Simulation summary

Crystal	Space group	System	Theory	Result
tetragonal Ni3Ta	-	-	PBE	average DOS within approximately ±0.2 eV of the Fermi level 0.373 states/eV per atom; mean carrier speed at the Fermi energy 4.394 10⁵ m/s
ScInN2	P4/mmm	+1.12% shear strain between [100] and [001]	GW (G₀W₀@PBE)	calculated minimum direct energy gap 1.458 eV
CoMn2Ni	P4/mmm	-	PBE	density 7.790 g cm⁻³; average nearest-neighbour interatomic distance 2.498 angstrom; a 2.900 angstrom; Mn-site bond length averaged over the 14 nearest neighbours 2.673 angstrom
Br2I2InLi	P2/m	-	PBE+D3(BJ)	heat of formation -1.2 eV per atom
AlIn2N5Sc2	C2/m	under uniaxial strain of -0.75% in the [010] direction	PBEsol	elastic strain energy 0.713 meV per atom; uniaxial normal stress (compression negative) -2.558 GPa
O4SeTa2	C2/m	at 6 GPa	PBEsol	atomic volume 20 Å³/atom
In3PAsSb	Cm	-	PBE	a 14.65 angstrom; cell parameter along the b axis 4.429 angstrom; cell length c 12.50 angstrom; density 5.169 g cm⁻³; average nearest-neighbour interatomic distance 2.661 angstrom; β (conventional cell) 115.1 degrees
HfLi2O6W	R3	under uniaxial strain of -3% in the [0001] direction	HSE06@PBE	calculated E_gap 4.9 eV